First-principles data

## C10H14MgN4O8 [P-1]
DFT-LDA results
calculated band gap: 2.96 eV